Simulation summary

| Compound | Space group | System | Functional | Remark | Result |
|---|---|---|---|---|---|
| TiN(111), with a full layer of O in the places of the next N, and H on one O in three | - | C atom (bonded to 3 H and N; one of 2 alike) of intact adsorbed HNMe2, coverage 1.08 per nm² | PBEsol ΔSCF on r²SCAN+rVV10 geometries | not checked against measurements; an idealized termination; at best metastable, as a reacted form is lower; the hole is probably overscreened in this small cell | core-level C 1s binding-energy shift (relative to C bonded to 3 H and N in gaseous HNMe2, after adding the adsorbate-free surface's work function) -0.57 eV |
| a-InGaZnO4 | - | O atom (bonded to 1 Ga and 2 Zn; to 1 In, 1 Ga and 2 Zn without the defect; 3.36 Å from the defect) at an O vacancy (charge +2; the missing O was bonded to 1 In, 1 Ga and 1 Zn; nearest metals In at 2.2 Å, Ga at 2.4 Å, Zn at 2.7 Å, Zn at 2.8 Å and In at 3.2 Å) | LAK on r²SCAN geometries | such values missed their lab check; a learned potential made the glass | oxygen-17 quadrupolar coupling C_Q 4.94 MHz |
| pseudomorphic osmium on iridium (110) | - | - | RPBE | the same calculation in r2SCAN+rVV10 missed its lab check on wetting | differential formation energy per atom of monolayer 1, unstrained bulk metal reference (wetting if negative) 0.45 eV; ΔE_f (ML 2) per atom vs. unstrained bulk metal 0.06 eV; ΔE_f (ML 3) per atom vs. unstrained bulk metal 0.14 eV; first-monolayer wetting energy per unit area relative to the bulk metal (negative = wetting) 0.67 J m⁻²; binding energy per atom of the first monolayer relative to free atoms (positive = bound) 7.15 eV; energy change per atom on swapping the first monolayer with the substrate's outermost layer -0.40 eV |
| cobalt monosilicide (CoSi) | P2_13, no. 198 | off-center N on the Co site | GGA-PBEsol | not checked against measurements | ΔE_f relative to the most stable N site (Co-rich limit set by E_f = 0 for a native defect) 1.96 eV; ΔE_f relative to the most stable N site (Si-rich limit set by E_f = 0 for a native defect) 0.00 eV; defect formation energy relative to the lowest-energy N site, with chemical potentials halfway between their extremes 0.16 eV |
| clean (110) facet of Mo | - | MoCl5 adsorbed on a full inhibitor layer of (dimethylamino)trimethylsilane (bound by SiMe3(NMe2) → SiC5H14N* + ½ H2; 2.0 per nm²), less one molecule per cell,, A = 1.54 nm² per cell | optB88-vdW//r²SCAN+rVV10 | not checked against measurements | adsorption energy for molecular (undissociated) adsorption, negative if favourable -6.74 eV |
| one He atom on free-standing graphene with a ten-atom hole (two fused rings) whose 8 rim atoms each carry one H | - | at the equilibrium physisorption geometry | r²SCAN+rVV10 | - | total magnetization 0.00 Bohr magnetons |
| Cu(CH3N(CH3)CH2CH(CH2)O) adsorbed on Al-terminated θ-CuAl2(001) | - | - | RPBE//rev-vdW-DF2 | the same calculation in rev-vdW-DF2 missed its lab check | ΔE_f (vs. Cu(s), CH4(g), H2O(g), NH3(g), H2(g)) 5.18 eV |
| diamond cubic Si | Fd-3m | In on Si's site next to a vacancy of Si, charge 0, spin 1/2, about C2h symmetry, nucleus: Si with 4 Si at 2.36 to 2.38 Å, 3.93 Å from the atom with the most spin, mean of 2 alike | r²SCAN on HSE06 geometries | sensitive to the k-mesh | net spin within the atom's Voronoi cell 0.014 electrons |
| In-Ga-Zn oxide (amorphous, 4:2:3 metal atomic ratio) | - | O atom (bonded to 2 In, 1 Ga and 1 Zn; 4.00 Å from the defect) at an O vacancy holding two H (charge +2; as one H on metal and a hydroxyl; the missing O was bonded to 3 In; nearest metals In at 2.1 Å, In at 2.5 Å, Zn at 2.8 Å, In at 2.9 Å and Zn at 3.4 Å) | r²SCAN | not checked against measurements; a learned potential made the glass; without the cell's charged background, about 0.2 eV higher per unit of positive charge; with the core hole its sign may differ | O 1s binding energy shift without final-state effects, relative to the O average in the defect-free film 0.45 eV; ΔE_B(O 1s, initial state) with respect to the same site in the defect-free cell 0.24 eV |
| MgCl2(10-14) | - | reaction Mg* + 2 Cl* + 2 PMe3(g) → Mg vacancy + MgCl2(PMe3)2(g) at a top Mg atom (originally bonded to 5 Cl), 1.56 nm² cell | RPBE//r²SCAN+rVV10 | not checked against measurements | net reaction energy per atom removed 0.50 eV |
| the gas-phase ion-pair formation e⁻ + Si(NMe2)3(OMe) → Si(NMe2)3⁺ + OCH3⁻ + e⁻ | - | - | PBE0-D3(BJ)//ωB97X-D3(BJ) | not checked against measurements | thermochemical threshold E_th(0 K) 8.48 eV |
| gas-phase reaction PCl2(hmds) → PCl2 + hmds | - | hmds: bis(trimethylsilyl)amido | ωB97M-V//PBE0-D3(BJ) | not checked against measurements | BDE at 298 K 363.7 kJ mol⁻¹; Gibbs free energy of reaction at 298 K and 1 bar 298 kJ mol⁻¹; Gibbs free energy of reaction at 500 K and 1 bar 253 kJ mol⁻¹; Gibbs free energy of reaction at 700 K and 1 bar 209 kJ mol⁻¹ |
| LuPdIn | P-62m, no. 189 | - | r²SCAN + Boltzmann transport | this method missed its lab check; the phonons aren't converged | a-axis phonon-limited resistivity at 373 K 69.5 μΩ cm; electron-phonon resistivity at 373 K along [001] 32.0 μΩ cm; orientationally averaged phonon-limited resistivity at 373 K 50.0 μΩ cm |
| methylated a-SiO2 (SiOCH model) with 2.8 Si-CH3 and 1.4 OH per nm² | - | bis(ethylcyclopentadienyl)ruthenium adsorbed on a full inhibitor layer of acetic acid (bound by AcOH + OH* → C2H3O2* + H2O; 0.7 per nm²), A = 1.45 nm² per cell | ωB97M-V//r²SCAN+rVV10 | not checked against measurements; one patch of a glass that a learned potential made; the slab may have a lower form | adsorption energy for molecular (undissociated) adsorption, negative if favourable -0.79 eV |
| near-interface oxygen vacancy in a-Al2O3/a-SiO2 | - | a-Al2O3 side, 1.2 Å from interface 1, site with 3 Al nearest neighbors | HSE | one site in one model; this method missed its lab check | Fermi-contact term A_iso for Al-27, atom of highest spin density, q = +1 381.7 MHz |
| hydrogenated amorphous silicon carbonitride (SiCN:H) with 21% H (modelled as Si46N32C26H28) | - | one Ne atom | r²SCAN on r²SCAN+rVV10 geometries | not checked against measurements; the glass is a bond-switching model; in some cells the top is approximate, as no saddle converged | 5-cell median of the bottleneck energy on the easiest permeation path through the glass, relative to the permeant in vacuum 1.09 eV |
| In-Ga-Zn oxide (amorphous, 2:1:1 metal atomic ratio) | - | O vacancy (charge +1; the missing O was bonded to 1 In, 1 Ga and 1 Zn; nearest metals Ga at 1.6 Å, In at 2.3 Å, Zn at 2.6 Å, Ga at 3.4 Å and Zn at 3.5 Å) | HSE | not checked against measurements; a learned potential made the glass | energy relative to the average of the states with one more and one fewer electron (positive means this form is never stable) 0.77 eV |
| amorphous HfO2 surface with an F coverage of 6.7 nm⁻² | - | ligand transfer F* + HI → I* + HF, which hands I to a top Hf atom (originally bonded to 5 F and 1 O), surface area of 1.19 nm² per cell | RPBE//r²SCAN+rVV10 | not checked against measurements; one patch of a glass that a learned potential made; the surface is metastable, as it has a lower form | binding energy of the reactant on the surface before reaction (negative if bound) 0.07 eV; overall reaction energy, separated reactants to separated products 0.53 eV |
| bare Cu(111) versus methylated amorphous SiO2 (a model of SiOCH), with 2.8 Si-CH3 and 1.4 OH per nm² | - | initial uptake of bis(ethylcyclopentadienyl)ruthenium after the inhibitor tris(dimethylamino)(methyl)silane (100 Pa; a layer with a one-molecule gap in each cell wherever it stays, which leaves SiOCH with none), precursor gas at 10 Pa | transition-state theory on rev-vdW-DF2//r²SCAN+rVV10 (no better than guessing on published processes) | this method missed its lab check on sticking probabilities; first steps on ideal surfaces, not a film's selectivity; one patch of a glass that a learned potential made; the limits are for a further step that takes 1 s or no time; the slab may have a lower form; this approach missed its lab check on selectivity; uptake on Cu(111) may be too high; uptake on SiOCH may be too high | lower limit of log_10[R_uptake(Cu(111))/R_uptake(SiOCH)] at 150 °C 12.1; lower limit of log_10[R_uptake(Cu(111))/R_uptake(SiOCH)] at 250 °C 11.2; lower limit of log_10[R_uptake(Cu(111))/R_uptake(SiOCH)] at 350 °C 8.9; upper bound on log10 of the uptake-rate ratio, Cu(111) to SiOCH, at 150 °C 17.2; upper bound on log10 of the uptake-rate ratio, Cu(111) to SiOCH, at 250 °C 13.0; upper bound on log10 of the uptake-rate ratio, Cu(111) to SiOCH, at 350 °C 10.4 |
| uncovered (111) face of iridium | - | C atom (bonded to 3 H and C; C-C 1.52 Å; 2.9 Å above the adsorbate-free surface's top heavy atom) of intact adsorbed AlEt3, adsorbate coverage of 0.98 per nm² | PBEsol ΔSCF on r²SCAN+rVV10 geometries | not checked against measurements; partly dissociated, with a bond stretched by over 18% | core-level C 1s binding-energy shift (relative to C bonded to 3 H and C in gaseous AlEt3, after adding the adsorbate-free surface's work function) -0.71 eV |
| CCCC on the Al-terminated (110) surface of Al3Ti | - | - | rev-vdW-DF2 | - | shortest C–Al bond length between adsorbate and surface 1.96 Å; shortest C–Ti bond length between adsorbate and surface 2.15 Å; r_max(C–C), adsorbate-internal bonds 1.45 Å |
| gas-phase dissociative ionization e⁻ + V(O)Me → VO + CH3⁺ + 2 e⁻ | - | - | PBE0-D3(BJ)//ωB97X-D3(BJ) | not checked against measurements | thermochemical threshold E_th(0 K) 12.18 eV |
| amorphous In-Zn-O with In:Zn = 1:3 | - | O atom (bonded to 2 In and 2 Zn; to 1 In and 3 Zn without the defect; 2.62 Å from the defect) at an O vacancy (charge +2; the missing O was bonded to 2 In and 2 Zn; nearest metals In at 2.2 Å, Zn at 2.5 Å, Zn at 2.5 Å, In at 2.7 Å and In at 3.2 Å) | LAK on r²SCAN geometries | such values missed their lab check; a learned potential made the glass | oxygen-17 quadrupolar coupling C_Q 3.36 MHz |
| Gd-substituted wurtzite Al0.83Sc0.17N (16.7% cation-site substitution) | - | no applied stress, one SQS realization with cell contents Al32Sc8Gd8N48, uniformly poled (one domain) | HSE | the same calculation in r2SCAN+rVV10 missed its lab check | piezo coefficient d33 15.9 pm/V; piezo coefficient d31 -6.4 pm/V; piezo coefficient d15 -4.0 pm/V; d33,f piezo coefficient of a clamped thin film (c-axis direction) 9.04 pm/V |